Calculated properties

RP-type layered perovskite Sr2HfO4, (001) epilayer with -2% biaxial strain, Pbca structure, axes follow the ideal RP unit cell, labeled so that a ≤ b; PBEsol on r²SCAN+rVV10 geometries (remark: not checked against measurements); mean Born dynamical charge of oxygen in the a direction -2.59 e; mean O BEC along b -2.59 e; mean Born effective charge Z*_cc of O -2.57 e
Ta-doped anatase TiO2 (4 Ta on Ti sites and 1 Ti vacancy per 12 formula units), energetically preferred among sampled configurations, mechanically free, P1 structure, axes a ≤ b of the anatase parent cell; PBEsol on r²SCAN+rVV10 geometries (remark: not checked against measurements); mean Born dynamical charge of oxygen in the a direction -3.02 e; mean O BEC along b -3.03 e; mean Born effective charge Z*_cc of O -2.66 e
rutile cell of 16 TiO2 formula units with 2 Ti replaced with Al and 1 O atom removed, most stable of the arrangements considered, (110) epilayer, 50% of the pseudomorphic strain on IrO2, symmetry Cm, ideal rutile lattice directions, a no longer than b; PBEsol on r²SCAN+rVV10 geometries (remark: not checked against measurements; the rutile cell can't hold a distortion that may lower it; for one orientation of the dopants); mean Born dynamical charge of oxygen in the a direction -2.77 e; mean O BEC along b -2.77 e; mean Born effective charge Z*_cc of O -3.23 e
TiO2 (rutile phase, 8-f.u. supercell, 1 Ti replaced with Hf), (101) film commensurately strained to IrO2, P-1 symmetry, axes in the ideal rutile setting; PBEsol on r²SCAN+rVV10 geometries (remark: not checked against measurements; for one orientation of the dopants); mean Born dynamical charge of oxygen in the a direction -3.16 e; mean O BEC along b -2.99 e; mean Born effective charge Z*_cc of O -3.66 e
a (110) superlattice of rutile TiO2 and SnO2, 1 and 1 cation planes in turn, stress-free, space group Pm, the ideal rutile cell's axes a ≤ b; PBEsol on r²SCAN+rVV10 geometries (remark: not checked against measurements); mean Born dynamical charge of oxygen in the a direction -2.38 e; mean O BEC along b -2.38 e; mean Born effective charge Z*_cc of O -2.89 e
(Zn, Nb) co-doped SrTiO3 perovskite (1 Zn and 2 Nb on Ti sites per 8 f.u.), minimum-energy configuration among those sampled, fully optimized, P1 symmetry, a ≤ b ≤ c in pseudocubic notation; PBEsol on r²SCAN+rVV10 geometries (remark: not checked against measurements; functionals give different space groups); mean Born dynamical charge of oxygen in the a direction -3.02 e; mean O BEC along b -3.02 e; mean Born effective charge Z*_cc of O -3.00 e
rutile cell of 12 TiO2 formula units with 1 Ti replaced with Ba and 1 O atom removed, lowest-energy configuration found, relaxed to zero stress, space group P1, parent rutile axes with a ≤ b; PBEsol on r²SCAN+rVV10 geometries (remark: not checked against measurements; the rutile cell is probably only metastable; the rutile cell is partly reconstructed; the rutile cell can't hold a distortion that may lower it); mean Born dynamical charge of oxygen in the a direction -2.70 e; mean O BEC along b -2.76 e; mean Born effective charge Z*_cc of O -3.21 e
perovskite BiScO3, stress-free, space group R3c, pseudocubic axes a ≤ b ≤ c; PBEsol on r²SCAN+rVV10 geometries (remark: not checked against measurements); mean Born dynamical charge of oxygen in the a direction -2.85 e; mean O BEC along b -2.85 e; mean Born effective charge Z*_cc of O -2.85 e